Calculated properties

Task: estimate the r2SCAN+rVV10//rev-vdW-DF2 result for H2 adsorbed on Ru(0001) precovered with 2.5 (MeCp) per nm² (1.59 nm² cell) (remark: the same calculation in rev-vdW-DF2 missed its lab check on clean surfaces; an adsorbed state may be short-lived; it may split as it lands; the clean surface's cell may differ in width).
Answer: adsorption energy relative to that on the clean surface (positive = destabilized) 0.16 eV

Q: What does HSE06 on r2SCAN geometries give for Mn-substituted 4H-SiC (P63mc, dopant concentration 7.6×10²⁰ cm⁻³, 1.56% of Si positions) (periodic array of neutral dopants, site beside 4 C (quasi-cubic), at the undoped r2SCAN lattice, site symmetry 3m, no spin-orbit coupling) (remark: not checked against measurements; another form is close in energy, and other methods may prefer it)?
A: The theoretical mean E − E_VBM of the lowest majority-spin Mn d level in the gap is 1.16 eV, the theoretical bottom of the lowest majority-spin Mn d level in the gap (above the valence band edge) is 1.16 eV, the theoretical upper edge of the lowest majority-spin Mn d gap state, relative to the VBM is 1.16 eV, the filling of the lowest in-gap Mn d level (majority spin) is 100 % and the share on Mn of the lowest majority-spin Mn d level in the gap is 41 %.

Q: What does PBEsol on r2SCAN geometries give for gallium at an interstitial site in CoSi2 (Fm-3m, No. 225) (remark: not checked against measurements; a lower, disordered structure isn't counted; it pushes an atom of Co off its site)?
A: The E_sol(Ga) vs. bulk Ga is 1.58 eV.

Task: estimate the PBE0-D3(BJ)/SMD//B3LYP-D4 result for the aqueous oxidation of the SiH2-Si back bond at an edge site of an H-capped Si10 cluster modelling silicon (100), by peracetic acid with HF (3 further explicit waters, etchant at 1 mol/L, its parts already together, multistep oxidation) (remark: this method missed its lab check; the change with temperature is unreliable).
Answer: log10 of the Eyring rate constant per bond (s⁻¹) at 80 °C and 1 M preassociated etchant -5.0

Task: estimate the HISS result for W on Al's site in wurtzite AlN (P63mc) (net spin 3 μB at charge 0 and 4 μB at charge -1) (remark: the spin is unsure; such barriers missed their lab check, and real ones can be far lower).
Answer: electron capture barrier E_b (classical, CCD, initial charge state q = 0) 0.43 eV and electron capture barrier from Marcus theory (initial charge state 0) 0.15 eV

Task: estimate the optB88-vdW//rev-vdW-DF2 result for the reaction SiFI3* → SiFI2* + I* on Si/Ti-terminated C54-TiSi2(131) (axes a < b < c) (remark: the same calculation in rev-vdW-DF2 missed its lab check; it probably has a faster way to split; no saddle, as the path falls straight to the products; the top lies below the separated reactants or products).
Answer: highest energy on the proposed pathway, relative to the vapor-phase reactant -2.74 eV

Q: What does r²SCAN give for indium interstitial in amorphous Ru80P20 (relaxed from the largest voids, mean over sites) (remark: not checked against measurements; a learned potential made the glass; other atoms move most in some hops)?
A: The solution energy at the transition state of the lowest-barrier hop (bulk In reference) is 2.79 eV.

Task: estimate the HSE06 ΔSCF on r2SCAN geometries result for the sodium-fluorine pair (Na_{Mg}–F_{O}) in MgO (charge 0, atom: O with 5 Mg at 2.00 to 2.09 Å and 1 Na at 2.19 Å, 2.2 Å from the defect) (remark: such values missed their lab check).
Answer: O 1s core-level shift (CLS) referenced to the ideal bulk crystal -0.47 eV

Task: estimate the PBEsol + non-self-consistent spin-orbit coupling on rescaled r2SCAN geometries result for a self-supporting film (orientation (100), thickness 1.75 nm) of CoSi (P213, No. 198) (32 atomic layers, both faces Co/Si-terminated and cut 0.87 Å above the next Co/Si layer, with 5.2 F atoms/nm² adsorbed in an ordered layer on the top face, 300 K, current along the more conductive in-plane <100> axis) (remark: not checked against measurements; functionals differ widely on its moments).
Answer: width-normalised ballistic conductance for a chemical potential shift of -0.2 eV 5.61 G₀/nm, width-normalised ballistic conductance for a chemical potential shift of -0.1 eV 4.32 G₀/nm, width-normalised ballistic conductance for a chemical potential shift of +0.1 eV 4.42 G₀/nm and width-normalised ballistic conductance for a chemical potential shift of +0.2 eV 4.39 G₀/nm

Task: estimate the ωB97M-V/SMD//B3LYP-D4 result for Si–Si bond breaking in SiH3–SiH3 by the F⁻ ion in aqueous medium, a molecular cluster model of silicon (no further explicit waters, etchant at 1 mol/L, associative path) (remark: this method missed its lab check; no saddle was found, so a constrained structure stands in for it; in ωB97M-V/SMD it lies below a neighboring minimum, so is no barrier from that side; with so few waters the separated reactants lie too high, so the etchant seems too reactive).
Answer: Gibbs free energy ΔG at 25 °C of the second transition state, in which the Si–Si bond breaks, referenced to infinitely separated reactants 5.5 kJ/mol

Task: estimate the HSE06-D3(BJ)//r2SCAN+rVV10 result for the reaction O-Ta(NMe2)4* + H2O + H2O → O-Ta(NMe2)3(OH)* + HNMe2 + H2O (co-reactant's ligand exchange; following O-H* + Ta(NMe2)5 → O-Ta(NMe2)4* + HNMe2; the grafted Ta is bonded to one O of the surface) on low-cristobalite SiO2(101) carrying 4.9 single (Q³) SiOH groups per 100 Å² (1.63 nm² cell).
Answer: slab ε_LUMO referenced to the vacuum level (after the step, any evolved gas removed) -1.15 eV

Q: What does r2SCAN+rVV10 with HSE06 band edges give for substitutional antimony on the selenium site in ordered Mg0.5Zn0.5Se (P-4m2, No. 115) (an ordered alloy, in the growth that favours it most, with chemical potentials relative to the elements of 0 eV for Sb and -1.54 eV for Se) (remark: not checked against measurements)?
A: The formation energy at the VBM for charge state +2 is 0.65 eV, the formation energy at the VBM for charge state +1 is 0.98 eV, the formation energy at the VBM for charge state 0 is 1.60 eV, the formation energy at the VBM for charge state -1 is 3.21 eV and the formation energy with the Fermi level at midgap is 1.60 eV.

Task: estimate the HSE06 ΔSCF on r2SCAN+rVV10 geometries result for a surface Y atom (bonded to 5 O, and to O of the adsorbate; 0.8 Å below the adsorbate-free surface's top heavy atom) beside reacted hexafluoroacetylacetone (enol) (split into C5HF6O2 (on Y) and H (on O)) on bare (111) slab of bixbyite-phase Y2O3 (coverage 0.52 per nm²) (remark: its lab check passed, but had no case like this; its calibration, in a metal, may not carry over; other products may be lower; less sure for a transition metal in a compound).
Answer: Y 3d5/2 core ionization energy (relative to the vacuum level of the surface with no adsorbate, calibrated using one experimental peak) 161.36 eV

Q: What does r2SCAN-D4/SMD//B3LYP-D4 with no outer waters give for the aqueous conversion of [WO2(C6H5O)(OH)2]⁻ (trigonal bipyramidal, singlet, ligand bound by 1 phenolic O) to [WO2(C6H5O)(OH)2(H2O)]⁻ (octahedral, singlet, ligand bound by 1 phenolic O) (balanced by liquid water; ligand, in any protonation state: phenolate) (remark: not checked against measurements)?
A: The standard free energy change ΔG° at 25 °C is 10.3 kJ/mol.

Q: What does HSE06 on r2SCAN+rVV10 geometries give for Sn-doped tetragonal ZrO2 (P42/nmc) with 6.25% of the cation sites substituted (clamped to the polar phase's (001) plane at 0% biaxial strain, in its own lowest orientation, one quasi-random Zr30Sn2O64 cell) (remark: not checked against measurements)?
A: The theoretical bandgap energy (counting any defect levels) is 5.69 eV.

Q: What does GGA-PBEsol give for atomic chlorine adsorbed on the (111) surface of Co (Fm-3m, No. 225) (unreconstructed, with the B step (close-packed, with a triangular microfacet), on the vicinal (332) surface with terraces 11.3 Å wide, one Cl per 7.3 Å of step, with Cl in the terrace's middle, in an fcc hollow, bonded to 3 Co of the terrace)?
A: The atomic magnetic moment of chlorine is 0.1 μB.

Q: What does optB86b-vdW on r2SCAN geometries give for germanium diffusion via vacancies in Hf (P63/mmc, No. 194) (on Hf's site, paired with a vacancy of Hf) (remark: the same calculation in r2SCAN missed its lab check on differences between solutes)?
A: The activation energy of diffusion with equilibrium vacancies is 2.99 eV and the Q at fixed vacancy concentration is 0.67 eV.

Task: estimate the RPBE//r2SCAN+rVV10 result for the removal of one surface atom as GaCl3(g) on initially bare In0.5Ga0.5As(110), after adsorbing 8.2 Cl per nm² (1.46 nm² cell) (remark: not checked against measurements; a rebuilt layer, which a real surface needn't reach; an upper bound; the alloy is an ordered stand-in).
Answer: E_removal (easiest site found, any ligands from the surface) 0.29 eV

Task: estimate the PBEsol + Kubo-Greenwood result for a random distribution of Ar on the Mo sublattice of Mo (Im-3m, No. 229) (3.0 per 100 lattice sites, atoms at rest, averaged over directions).
Answer: residual resistivity ρ_0 25.7 μΩ cm and residual electrical resistivity normalized by defect concentration 8.6 μΩ cm per % of sites

Q: What does GGA-PBEsol give for the band of the bend of OH bonded to two Zr (the highest in wavenumber of 3 such; 3 modes per cell) at the reacting site before the step O-H* + MoO2Cl2 → O-MoO2Cl* + HCl on hydroxylated m-ZrO2(001) with 7.5 bridging OH/nm² (1.1 nm² cell) (remark: not checked against measurements)?
A: The I_IR per cell (E ⊥ surface) is 4.6 km/mol.

Q: What does r²SCAN give for Tl-doped ZnO (P63mc, 2.78% of Zn sites substituted, 1.2×10²¹ cm⁻³) (periodic array of neutral dopants, at the undoped r2SCAN lattice) (remark: not checked against measurements)?
A: The mean linear eigenstrain of the cell is 0.473 %, the c-axis strain ε_c for an unconstrained cell is 0.565 %, the in-plane lattice strain (⊥ c) on relaxing the cell is 0.427 %, the fractional lattice constant change divided by dopant number density is 4.02 Å3 and the theoretical band gap change due to dopant-induced lattice strain alone is -0.023 eV.

Task: estimate the PBEsol on HSE06 geometries result for the nitrogen-hafnium pair (N_{O}–Hf_{La}) in hexagonal La2O3 (P-3m1, No. 164) (charge +1, spin 1/2, on the O site with 6 La at a mean 2.73 Å, about C1 symmetry, nucleus: La with 6 O at 2.36 to 2.77 Å and 1 N at 2.65 Å, 2.65 Å from the atom with the most spin) (remark: this charge is never the stable one; the isotropic part lacks core polarization).
Answer: isotropic HFCC for lanthanum-139 110 MHz and ¹³⁹La dipolar hyperfine term A_dip (A∥ = A_iso + 2A_dip) 42.6 MHz

Task: estimate the binary-encounter-Bethe (BEB) theory on G0W0 levels//ωB97X-D3(BJ) result for gaseous InCl2(dmae) (name: dichloro(2-dimethylaminoethoxo)indium) (remark: not checked against measurements).
Answer: total electron-impact ionization cross section at 70 eV 25.5 Å², total electron-impact ionization cross section at 100 eV 25.1 Å², total electron-impact ionization cross section at 200 eV 20.3 Å², total electron-impact ionization cross section at 500 eV 12.1 Å² and total electron-impact ionization cross section at 1000 eV 7.41 Å²

Task: estimate the r2SCAN+rVV10 on r2SCAN geometries result for an extra Rh atom in amorphous Al3O3N (charge +1, mean over cells) (remark: not checked against measurements; a learned potential made the glass).
Answer: activation barrier for moving 10 Å from the ground-state site 2.70 eV